We ran r2SCAN+rVV10 on the Ta-Co-Al compound TaCo<sub>2</sub>Al<sub>5</sub> (I4/mmm) and found that its density of states within about 0.4 eV of the Fermi level is 0.244 states/eV per atom.
When a (110) slab of hafnium tantalum silicide HfTa<sub>3</sub>Si<sub>2</sub> (Fmm2) (6.6-Å-thick slab) is calculated with HISS+SOC (remark: doubtful: it includes the strain energy of another functional's geometry), the surface energy is 2.85 J/m2.